Simulation summary

Calculations on Sc substituting for Ti in L12 TiIr3 (space group Pm-3m) (1 in 8) with PBEsol yield a ΔE<sub>sub</sub> of 0.52 eV.
With PBEsol, we obtain for substitutional Bi on the Sn site (BiSn) in antiperovskite Ca<sub>3</sub>SnO (space group Pm-3m, No. 221) (substitution level 1/8) (remark: doubtful) a ΔE<sub>sub</sub> of -0.04 eV.
With HSE06, we obtain for substitutional In on the Mo site (InMo) in majindeite (Mg<sub>2</sub>Mo<sub>3</sub>O<sub>8</sub>) (substitution level 1/6) (remark: doubtful: it includes the strain energy of another functional's geometry) a ΔE<sub>sub</sub> of 3.05 eV.
Calculations on substitutional Ni on the Cu site (NiCu) in MgYCu<sub>4</sub> (space group F-43m, No. 216) (substitution level 1/16) with PBEsol (remark: doubtful) yield a ΔE<sub>sub</sub> of -0.14 eV.
Calculations on substitutional S on the Br site (SBr) in Pb<sub>2</sub>As<sub>3</sub>O<sub>6</sub>Br (space group P2<sub>1</sub>/m, No. 11) (substitution level 1/4) with r²SCAN+rVV10 yield a ΔE<sub>sub</sub> of 2.72 eV.
Calculations on substitutional Bi on the Hf site (BiHf) in SnHfSe<sub>3</sub> (space group P-1, No. 2) (substitution level 1/6) with HSE06 (remark: doubtful: it includes the strain energy of another functional's geometry) yield a ΔE<sub>sub</sub> of 3.25 eV.
Calculations on Sn substituting for In (next to 1 In and 3 S) in In3GaSeS3 (space group Pm) (1 in 12) with HSE06 (remark: doubtful: it includes the strain energy of another functional's geometry) yield a ΔE<sub>sub</sub> of 1.63 eV.
Calculations on substitutional Hf on the Ta site (Hf<sub>Ta</sub>) (14-fold site) in Ta<sub>8</sub>V (space group I4/mmm, No. 139) (substitution level 1/24) with PBEsol yield a ΔE<sub>sub</sub> of 0.34 eV.